{"compound": "homogeneous gas-phase protolytic reaction between MoCl₃I₂ and HI producing MoCl₂I₃ and HCl", "method": "r²SCAN-D4//ωB97X-D3(BJ)", "remark": "the same calculation in ωB97M-V missed its lab check on transition metals' reaction enthalpies", "reaction enthalpy at 298 K [kJ/mol]": 1.7}
{"compound": "amorphous mixed oxide of indium, gallium and zinc in the atomic proportions 10:1:1", "system": "O atom (bonded to 4 In; 3.43 Å from the defect) at interstitial H (charge +1; as a hydroxyl; nearest metals Zn at 2.5 Å, In at 2.8 Å, In at 2.9 Å, In at 2.9 Å and In at 3.0 Å)", "method": "LAK on r²SCAN geometries", "remark": "such values missed their lab check; a learned potential made the glass", "quadrupole coupling C_Q of ¹⁷O [MHz]": -2.98}